Simulation summary

Q: What does r2SCAN ΔSCF give for Ge on Al's site next to a vacancy of N in wurtzite AlN [P63mc] (charge -2, atom: Al with 3 N at 1.88 to 1.91 Å and 1 Ge at 2.36 Å, 2.4 Å from the defect) (remark: such values missed their lab check, which had only other elements)?
A: The core-level Al 2p binding-energy shift (relative to the perfect crystal) is -1.61 eV, the initial-state part of the Al 2p shift (relative to the perfect crystal) is -1.14 eV and the final-state (screening) part of the Al 2p shift (relative to the perfect crystal) is -0.47 eV.

Task: estimate the HSE06 ΔSCF result for an Al atom (bonded to 5 O at 1.80 to 1.98 Å; 2.0 Å from the defect's centre; at the interface) at an O vacancy (charge +2; 0.1 Å into the amorphous Al2O3 from the interface) in a stack of bilayer of a-Al2O3 on top of a-InGaZn4O7 (remark: atoms' shifts narrowly missed their lab check; one small model of the interface; includes a wider rearrangement of the stack; the frozen core made Al's shifts 12% off in test molecules).
Answer: core-level Al 2p binding-energy shift (relative to the same atom without the defect) 0.91 eV